Calculated properties

bare NiSi(010), in the setting Pnma, whose b is the shortest axis, Pt atom (in C8H13Pt; bonded to 7 C, and to Si of the surface) of reacted Pt(MeCp)Me3 (split into C8H13Pt (on Si) and CH3 (on Si)), coverage 0.89 per nm² by r²SCAN ΔSCF on r²SCAN+rVV10 geometries (remark: not checked against measurements; the thin slab distorts; the surface is metastable, as it has a lower form; other products may be lower; less sure for a transition metal in a compound) → core-level Pt 4f7/2 binding-energy shift (relative to Pt bonded to 8 C in gaseous Pt(MeCp)Me3, after adding the adsorbate-free surface's work function) -0.95 eV, initial-state part of the Pt 4f7/2 shift (relative to Pt bonded to 8 C in gaseous Pt(MeCp)Me3, after adding the adsorbate-free surface's work function) 1.28 eV, final-state (screening) part of the Pt 4f7/2 shift (relative to Pt bonded to 8 C in gaseous Pt(MeCp)Me3, after adding the adsorbate-free surface's work function) -2.23 eV
Ru(0001)-p(2×2)-O (θ = 1/4, hcp sites), Pt atom (bonded to 5 C, and to O of the surface) of intact adsorbed Pt(MeCp)Me3, at a coverage of 0.99/nm² by PBEsol ΔSCF on r²SCAN+rVV10 geometries (remark: not checked against measurements; partly dissociated, with a bond stretched by over 18%; less sure for a transition metal in a compound) → core-level Pt 4f7/2 binding-energy shift (relative to Pt bonded to 8 C in gaseous Pt(MeCp)Me3, after adding the adsorbate-free surface's work function) -0.63 eV
bare Ir(111) surface, Pt atom (in C8H13Pt; bonded to 4 C, and to 3 Ir of the surface) of the adsorbed product of the step Pt(MeCp)Me3 → Pt(MeCp)Me2* + Me*, at a coverage of 0.98/nm² by RPBE ΔSCF on r²SCAN+rVV10 geometries (remark: not checked against measurements; the product may have lower forms; less sure for a transition metal in a compound) → core-level Pt 4f7/2 binding-energy shift (relative to Pt bonded to 8 C in gaseous Pt(MeCp)Me3, after adding the adsorbate-free surface's work function) -1.38 eV